Calculated properties

At the CAM-B3LYP level, Ca1 F6 Ni1 (R-3) shows a theoretical widest gap in the density of states around EF of 7.937 eV and a theoretical energy gap between occupied and unoccupied states of 7.937 eV.
According to PBEsol, a (010) slab of In1 N2 Sc1 (Pmc2_1) (18.3 Å thick) has an electron affinity (EA) of 4.05 eV.
According to vdW-DF3-opt2, a (101) slab of Ba1 P1 Ru1 (P4/nmm) (14.9 Å thick) (remark: doubtful: it includes the strain energy of another functional's geometry) has a surface energy σ of 1.01 J/m2.
According to r²SCAN, a (010) slab of Mo6 Nb3 W1 (P2_1/m) (4.5 Å thick) has a ⟨dNN⟩ of 2.574 Å, an extent of the slab's atomic coordinates along the surface normal of 2.219 Å and a smallest interatomic separation of 2.517 Å.
At the r²SCAN level, N substituting for O (next to 1 Bi) in KBa2BiO5 (Immm) (1 in 20) shows a net spin magnetic moment per cell of 1 Bohr magnetons and a highest spin moment of any atom of 0.774 Bohr magnetons.
According to PBEsol, O1 S2 W1 (P4/mmm) has a cell volume per atom of 20.6 Å³/atom.
At the HISS level, a (101) slab of Ga1 Mg4 Sn5 (P4/mmm) (9.9 Å thick) shows a theoretical band-gap energy of 0.00 eV.
At the r²SCAN level, the Mn(Sc) defect (site 2 of 2) in O6 Sc1 Y3 (R-3) (1 in every 4 substituted) (remark: doubtful: two programs disagree under PBEsol) shows a substitutional energy of 6.01 eV.
According to r²SCAN+rVV10, the (100) surface of Nb4CrN5 (I4/m) (10.3 Å film) has a theoretical band-gap energy of 0.00 eV.
At the PBEsol+D3(BJ) level, Be1 Se1 Te3 Zn3 (Cm) shows an average electron effective mass of 0.13 m_0.
At the HISS level, a 2D sheet of Ag1 C1 N1 O1 (P2_1/m) (number of layers: 3) shows a theoretical minimum vertical band gap of 5.134 eV and a harmonic mean of the directional hole effective masses of 1.276 m_0.
At the PBEsol level, the (110) surface of MgTiAuAg (F-43m) (9.1 Å film) shows a surface energy σ of 1.39 J/m2.